DFT results

[harmonic transition-state theory on optB88-vdW//rev-vdW-DF2] step with initial state cyclo[C(C(CH2)(CH3))CHCHC(CH3)CHCH]* and final state cyclo[C(C(CH2)2)CHCHC(CH3)CHCH]* + H* on Ru (10-15) (remark: the same calculation in rev-vdW-DF2 missed its lab check on barriers): base-10 logarithm of the forward reaction rate constant in s⁻¹ at 200 °C = 9.0, base-10 logarithm of the forward reaction rate constant in s⁻¹ at 300 °C = 9.7, base-10 logarithm of the forward reaction rate constant in s⁻¹ at 400 °C = 10.1, log10 of the backward rate constant in site⁻¹ s⁻¹ at 300 °C and unit coverages = 6.4, log10 γ at 300 °C, γ = reaction probability per gas-surface collision = 0.0
[harmonic transition-state theory on RPBE//rev-vdW-DF2] the reaction NH3* + Br* → NH2* + HBr* on Mo(321) (remark: only an estimate, as no saddle converged): log10 of the site-normalized forward rate constant in s⁻¹ at unit coverages, 200 °C = -2.7, log10 of the site-normalized forward rate constant in s⁻¹ at unit coverages, 300 °C = 0.0, log10 of the site-normalized forward rate constant in s⁻¹ at unit coverages, 400 °C = 1.9, log10 of the backward rate constant in site⁻¹ s⁻¹ at 300 °C and unit coverages = 12.7